Simulation summary

r2SCAN molecular dynamics gives the recoil ejection of HfBr from the surface of initially bare monoclinic HfO2(-111), then modified (O replaced by 2 Br: 0.8 per nm²) (kick along the outward normal to the group HfBr as a whole with ligands that it shared with its neighbours, which has 6 Hf-O and 1 Br-Hf bonds to the surface and whose Hf lies 2.67 Å below the highest atom, 1.31 nm² cell at 0 K, one trajectory after a recoil of 20.61 eV, the departing fragment being the kicked atoms with any ligands that hung on them, less any that have broken away) a greatest force pulling the departing fragment back of 6.20 eV/Å and an upward displacement of the departing fragment at the peak retarding force of 0.65 Å.